crystal  space group  system  method  remark  result
α-Al2O3  R-3c, No. 167  O-site C complexed with Al-site Mg (C_{O}–Mg_{Al}), charge -1, spin 1, about C1 symmetry, nucleus: Mg with 5 O at 1.93 to 2.17 Å and 1 C at 2.20 Å, part of the defect, 2.2 Å from the atom with the most spin  r²SCAN on HSE06 geometries  -  magnesium-25 quadrupole coupling constant eQV_zz/h 5.39 MHz; Voronoi spin population of the atom 0.054 electrons
first transition state for oxidising the Al-N bond of the cluster AlCl2(H2O)-NH2 (modelling AlN) with H2O2 in water  -  3 further explicit waters, etchant at 1 mol/L, multistep oxidation; at this point: Al-O forms and H transfer  ωB97M-V/SMD//B3LYP-D4  -  WBI of the Al–N bond to the leaving group 0.38; partial charge on the central Al from IAO population analysis 1.19 e; intrinsic atomic orbital (IAO) charge of the departing nitrogen -0.81 e; Al-O Wiberg bond order (forming bond) 0.23
reaction Co(iPr-dad)2(g) + SiH3N(CH3)2(g) → CoSi(s) + iPr-dad(g) + CH3CH(CH3)NCCHNC(CH3)CH3(g) + CH3NCH2(g) + 3 H2(g)  -  iPr-dad: 1,4-diisopropyl-1,4-diazabutadiene  RPBE//rev-vdW-DF2  this method missed its lab check, putting depositions too far uphill  ΔE_rxn (electronic) 1.09 eV; Gibbs reaction energy at 200 °C, all gases at 1 bar each -2.26 eV; Gibbs reaction energy at 300 °C, all gases at 1 bar each -2.85 eV; Gibbs reaction energy at 400 °C, all gases at 1 bar each -3.44 eV
amorphous oxide with a metal composition of In:Ga:Zn = 4:2:3  -  O atom (bonded to 1 In, 1 Ga and 1 Zn; 3.03 Å from the defect) at interstitial H (charge -1; as a hydroxyl; nearest metals Zn at 2.4 Å, In at 2.7 Å, In at 2.8 Å, In at 2.8 Å and Ga at 3.4 Å)  r²SCAN  not checked against measurements; a learned potential made the glass; it may ionize in a larger cell; metals trap two of the electrons, and in HSE06 such forms are almost never as stable as charge +1; includes a lasting rearrangement of the glass; without the cell's charged background, about 0.2 eV higher per unit of positive charge; with the core hole its sign may differ  initial-state O 1s binding energy relative to the average for oxygen in the defect-free film 0.27 eV; initial-state contribution to the O 1s binding energy shift, referenced to the same atom with no defect present 0.11 eV
rock-salt PbS  -  S-site As (As_{S}), chemical potentials referenced to the elemental phases  HSE  not checked against measurements  defect formation energy E^f for a mid-gap Fermi level 1.35 eV; lowest-formation-energy charge state at midgap -1 e; defect formation energy of the -1 charge state for EF at the valence band edge 1.76 eV
β-Ga2O3 (010) surface without adsorbates  -  surface O atom (bonded to 2 Ga, and to Hf of the adsorbate; 0.1 Å below the adsorbate-free surface's top heavy atom; one of 2 alike) beside intact adsorbed HfCp(NMe2)3, adsorbate coverage of 0.73 per nm²  r²SCAN ΔSCF on r²SCAN+rVV10 geometries  its lab check passed, but had no case like this; the surface is metastable, as it has a lower form; partly dissociated, with a bond stretched by over 18%; a bond of the surface opens  O 1s BE (vs. E_vac of the adsorbate-free surface, one-point calibration to experiment) 536.43 eV; XPS chemical shift of O 1s from the substrate component 0.09 eV; O 1s XPS shift due to initial-state effects, measured from the substrate's own peak 0.28 eV; final-state (screening) contribution to the O 1s binding energy shift from the substrate line -0.19 eV
reaction Ir(C2H4)2(acac)* → Ir(C2H4)2* + acac* on Ir(111) precovered with 6.2 CH3 per nm²  -  1.61 nm² cell, acac: acetylacetonate  RPBE//rev-vdW-DF2  it binds differently on the clean surface  difference in gas-referenced transition-state energy between the covered and clean surfaces (covered − clean) 4.36 eV
third intermediate in the aqueous cleavage of the Si-O bond of Si(NH2)2(OH)-OSiH3 (a cluster model of silicon oxynitride) by H2F3⁻  -  3 further explicit waters, etchant at 1 mol/L, associative path; at this point: adduct  ωB97M-V/SMD//B3LYP-D4  -  WBI of the Si–O bond to the leaving group 0.60; partial charge on the central Si from IAO population analysis 1.86 e; intrinsic atomic orbital (IAO) charge of the departing oxygen -1.03 e
HfZrO4  Pc, No. 7  Hf-site Sc complexed with Hf-site Y (Sc_{Hf}–Y_{Hf}), polar orthorhombic phase, Hf and Zr in alternate (001) planes, charge -1, spin 1/2, about C1 symmetry, nucleus: Sc with 7 O at 2.05 to 2.32 Å, part of the defect, 2.05 Å from the atom with the most spin  PBEsol on HSE06 geometries  not checked against measurements; this charge is never the stable one  CQ(⁴⁵Sc) 17.9 MHz
HfSiO4  I4_1/amd, No. 141  Hf-site Zn (Zn_{Hf}), total magnetization (μB): 0 for q = 0, 1 for q = -1, metastable minimum for q = -1  HISS + one-dimensional multiphonon theory with HSE06 coupling  a lower electronic state was found; one charge is never the lowest (negative U); one vibration describes it poorly; other routes probably dominate; such values missed their lab check badly, and real capture can be far faster  σp (direct multiphonon, 300 K, q = -1) 2e-22 cm²
AlN  -  Al-site La (La_{Al}), electrically neutral  r²SCAN + T-matrix  not checked against measurements  lowest resonant phonon-scattering frequency, sharp or broad, from the scattering phase shifts 2.7 THz
α-quartz SiO2  -  Si-site Al complexed with F at an interstitial site (Al_{Si}–F_{i}), charge state -1, C1 symmetry  RPBE at r²SCAN's lattice  -  ⟨d(Al–O)⟩ over 3 O neighbors of the defect Al 1.730 angstrom; d(F–Si) at the defect 1.811 angstrom
amorphous ternary oxide containing gallium and zinc in a mole ratio of 1 to 2  -  O atom (neighbours Ga at 1.82 Å (which has 4 O), Zn at 1.91 Å (5 O), Zn at 1.91 Å (4 O); 3.08 Å from the defect) at an O vacancy holding two H (charge 0; as two H on metals; the missing O was bonded to 1 Ga and 3 Zn; nearest metals Zn at 2.0 Å, Ga at 2.2 Å, Zn at 2.3 Å, Zn at 2.3 Å and Ga at 3.3 Å)  r²SCAN ΔSCF  not checked against measurements; a learned potential made the glass  ΔBE(O 1s) relative to the O mean in the defect-free film -0.25 eV
surface reaction CH3CH2I_ads → CH3CHI_ads + H_ads on Ru(0001) with 5.9 × 10¹⁴ cm⁻² of preadsorbed CH3  -  in-plane cell area 1.02 nm²  rev-vdW-DF2  this method missed its lab check on clean surfaces' barriers; the barrier may be too high, as the path starts above the reactants' lowest state; any barrier to entering the layer is left out  transition-state level on the energy profile, with the gas-phase reactant as zero 0.08 eV
amorphous ternary oxide containing indium and gallium in a mole ratio of 1 to 2  -  O atom (neighbours Ga at 1.84 Å (which has 4 O), Ga at 1.90 Å (4 O), In at 2.11 Å (5 O); 2.45 Å from the defect) at an O vacancy (charge +2; the missing O was bonded to 2 In and 2 Ga; nearest metals Ga at 2.3 Å, In at 2.4 Å, Ga at 2.4 Å, In at 2.4 Å and Ga at 3.3 Å)  r²SCAN ΔSCF  not checked against measurements; a learned potential made the glass; without the cell's charged background, about 0.2 eV higher per unit of positive charge  ΔBE(O 1s) relative to the O mean in the defect-free film 0.31 eV
amorphous oxide with a metal composition of In:Ga:Zn = 1:1:2  -  O atom (bonded to 2 In and 1 Zn; 3.43 Å from the defect) at an O vacancy holding two H (charge +2; as one H on metal and a hydroxyl; the missing O was bonded to 2 In and 2 Zn; nearest metals Zn at 1.9 Å, In at 2.2 Å, In at 2.5 Å, Zn at 2.6 Å and Ga at 3.3 Å)  r²SCAN  not checked against measurements; a learned potential made the glass; without the cell's charged background, about 0.2 eV higher per unit of positive charge; with the core hole its sign may differ  initial-state O 1s binding energy relative to the average for oxygen in the defect-free film -0.18 eV; initial-state contribution to the O 1s binding energy shift, referenced to the same atom with no defect present 0.08 eV
amorphous oxide with a metal composition of In:Ga:Zn = 3:2:1  -  Ga atom (with a share of the trapped electrons; neighbours O at 1.94, 2.00, 2.05 and 2.10 Å; nearest metal In at 2.64 Å; 1.66 Å from the defect) at an O vacancy with one H 2.9 Å away (charge -1; as H on metal; the missing O was bonded to 1 In, 1 Ga and 2 Zn; the metals nearest to the vacant site are Ga at 1.7 Å, In at 1.9 Å, Zn at 2.2 Å, Zn at 2.3 Å and In at 3.6 Å)  r²SCAN  a learned potential made the glass; it may ionize in a larger cell; metals trap two of the electrons, and in HSE06 such forms are almost never as stable as charge +1  additional s electron count in the atom's sphere compared with its defect-free value 0.10
amorphous ternary oxide containing indium and gallium in a mole ratio of 1 to 5  -  O atom (neighbours Ga at 1.83 Å (which has 4 O), Ga at 1.95 Å (5 O), In at 2.07 Å (4 O); 2.74 Å from the defect) at an O vacancy (charge +2; the missing O was bonded to 1 In and 2 Ga; nearest metals Ga at 2.2 Å, Ga at 2.4 Å, Ga at 2.8 Å, Ga at 2.8 Å and In at 2.9 Å), broadened by 1 eV, energy scale aligned to the experimental peak of ZnO  LAK with a full core hole on r²SCAN geometries  not checked against measurements; a learned potential made the glass  maximum cross-section σ_max of the 1st of 5 O K-edge absorption peaks 0.94 Mb; O K-edge XAS peak cross-section (peak 2 of 5) 0.99 Mb; photoabsorption cross-section σ at the 3rd of 5 O K-edge peaks 0.69 Mb; O K-edge absorption cross section at the 4th of 5 peaks 0.40 Mb; O K-edge absorption cross section at the 5th of 5 peaks 0.47 Mb
pyridine adsorbed on bare 4H-SiC(11-20)  -  coverage 0.93 per nm², intact  r²SCAN+rVV10  -  length of the shortest adsorbate-to-surface C-Si bond 1.92 angstrom; length of the shortest adsorbate-to-surface N-Si bond 1.76 angstrom; minimum C–C bond length, adsorbate to surface 1.61 angstrom; largest-magnitude change in C-C bond length on adsorption (signed) 0.173 angstrom; largest change in C–N bond distance upon adsorption 0.157 angstrom; largest change in C–H bond distance upon adsorption 0.012 angstrom
Zr-O bond breaking by aqueous H2O2 in the Zr(OH)3-OSi(OH)3 cluster model of Zr silicate without splitting the etchant's O-O bond  -  3 additional explicit water molecules, 1 M etchant, pathway in which the metal first binds the incoming group  ωB97M-V/SMD//B3LYP-D4  this method missed its lab check; the metal has fewer neighbors than in many solids, so may react far more easily than its film; the metal may hold too few waters; ωB97M-V's barriers on metals are below measured ones; forms with a further bridge, which can be much lower, were left out  Gibbs energy of activation at 25 °C taken as the largest increase from the reactants or any preceding minimum 56.9 kJ/mol; decadic logarithm of the Eyring–Polanyi rate per bond in s⁻¹ at 25 °C with etchant at 1 mol dm⁻³ 2.8
ZnO  -  Zn-site Cu complexed with Zn-site Si (Cu_{Zn}–Si_{Zn}), charge +2, spin 1/2, about C1 symmetry, nucleus: Cu with 3 O at 1.88 to 1.89 Å, part of the defect and with the most spin  r²SCAN on HSE06 geometries  transition-metal guests' couplings missed their lab check; the orbital term is left out, and may be large  dipolar ⁶³Cu hyperfine coupling A_dip (A∥ = A_iso + 2A_dip) -236 MHz
8-formula-unit BaTiO3 perovskite supercell with 6 La substituted for Ba and 6 Al for Ti  -  one quasi-random cell, stress-free, space group Ama2  HSE06 on r²SCAN+rVV10 geometries  not checked against measurements  calculated E_gap 4.18 eV
Si2Cl6 on θ-TaN(0001), clean Ta-terminated slab  -  coverage 1.12 × 10¹⁴ cm⁻², molecular state  r²SCAN+rVV10 in VASP  this method missed its lab check; may be in another magnetic state; the surface is metastable, as it has a lower form; at best metastable, as a reacted form is lower in r2SCAN+rVV10  adsorption energy E_ads (negative = exothermic) -0.93 eV
amorphous Si2N2O with 1.7 NH2, 3.4 OH and 3.4 NH per nm²  -  etch step (*N)(*O)2Si(OH) + H2O(g) → (*O)2Si(OH)2 + *NH (H2O breaking the Si-N back bond), at the Si that starts bonded to O at 1.62, O at 1.63, O at 1.63 and N at 1.71 Å, whose 1.71 Å bond breaks, 1.18 nm² cell  HSE06-D3(BJ)//r²SCAN+rVV10  one patch of a glass that a learned potential made; one site of one small amorphous model; the surface is metastable, as it has a lower form  calculated Eg of the thin slab before reaction, surface states included 5.24 eV; E_HOMO − E_vac of the slab before reaction -6.43 eV; lowest unoccupied orbital energy of the initial slab on the absolute vacuum scale -1.19 eV; calculated electronic gap of the thin slab model at the TS geometry, counting surface states 5.21 eV
Si2H6* dissociation to 2 SiH3* on NiSi2(111) (Si-terminated) with a preadsorbed CH2CHCH2 coverage of 5.2 nm⁻²  -  in-plane cell area 1.15 nm²  harmonic transition-state theory on RPBE//rev-vdW-DF2  the surface itself rearranges; the layer rearranges into a lower form than its reference; the layer has a lower arrangement that the search missed; counts from the reactant's rearranged layer; the search may have missed a lower arrangement of the layer; no saddle, and the path may rise further; the reactant is unbound in this method, so this means little  200 °C forward rate constant, log10(k/s⁻¹) -16.3; 300 °C forward rate constant, log10(k/s⁻¹) -10.9; 400 °C forward rate constant, log10(k/s⁻¹) -7.1
gas-phase proton-transfer reaction MoOCl3 + HCOOH → MoO(HCOO)Cl2 + HCl  -  -  ωB97M-V//ωB97X-D3(BJ)  this method missed its lab check on transition metals' reaction enthalpies  enthalpy of reaction at 298 K -26.8 kJ/mol; Gibbs free energy of reaction at 100 °C and 1 bar -11.0 kJ/mol; Gibbs free energy of reaction at 200 °C and 1 bar -7.3 kJ/mol; Gibbs free energy of reaction at 300 °C and 1 bar -3.8 kJ/mol; Gibbs free energy of reaction at 400 °C and 1 bar -0.5 kJ/mol
hexacoordinate site on the (01-12) face of GaF3  -  reaction Ga(Me2amd)3* → Ga vacancy + Ga(Me2amd)3(g) (Me2amd = N,N'-dimethylacetamidinate) at a top Ga atom (originally bonded to 6 F), surface area of 2.01 nm² per cell  ωB97M-V//r²SCAN+rVV10  not checked against measurements; a state may be metastable  E_des of the etch product 4.85 eV
amorphous In-Zn oxide (In:Zn = 1:3)  -  O atom (bonded to 2 In and 1 Zn; 3.48 Å from the defect) at an O vacancy holding one H (charge +1; as H on metal; the missing O was bonded to 3 In and 1 Zn; nearest metals In at 2.0 Å, In at 2.3 Å, Zn at 2.6 Å, In at 2.7 Å and In at 3.6 Å)  r²SCAN  not checked against measurements; a learned potential made the glass; without the cell's charged background, about 0.2 eV higher per unit of positive charge; with the core hole its sign may differ  initial-state O 1s binding energy relative to the average for oxygen in the defect-free film -0.25 eV; initial-state contribution to the O 1s binding energy shift, referenced to the same atom with no defect present 0.03 eV
EtOH adsorbed on graphite(0001)  -  coverage 0.77 × 10¹⁴ cm⁻², molecular state  r²SCAN+rVV10  -  adsorption energy E_ads (negative = exothermic) -0.32 eV
luzonite Ga3AlAs4  -  Ti at an interstitial site (Ti_{i}), atomically ordered alloy  DD-RSH-CAM  a lower state may be missing; this method missed its lab check on levels  emission FWHM at 300 K for electron capture in charge state +2 0.21 eV
boundary diffusion of F along the Σ13 (431)[-111] symmetric tilt GB in body-centered cubic Mo  -  -  r²SCAN  this method missed its lab check  ΔE for moving the solute from its most stable bulk Mo site to the segregation site (negative = downhill) -2.41 eV
the aqueous cleavage of the Si-N bond of Si(OSiH3)2(NH2)-NHSiH3 (a cluster model of silicon oxynitride) by HF2⁻ with NH4⁺  -  3 further explicit waters, etchant at 1 mol/L, its parts already together, associative path  LC-ωPBE-D3(BJ)/SMD//B3LYP-D4  this method missed its lab check  complexation free energy at 25 °C (reactant complex minus separated reactants) 21.4 kJ/mol; Gibbs free energy change at 25 °C from the separated reactants to transition state 1 (Si-F bond-forming step) 28.0 kJ/mol; relative Gibbs energy of intermediate 1 (adduct, 25 °C, separated reactants = 0) -22.0 kJ/mol; ΔG of TS2 vs. separated reactants (Si–F formation, 25 °C) 13.5 kJ/mol; Gibbs free energy of the second intermediate (adduct) relative to the separated reactants at 25 °C -18.4 kJ/mol; Gibbs free energy of TS3 (H transfer) relative to the separated reactants at 25 °C -21.1 kJ/mol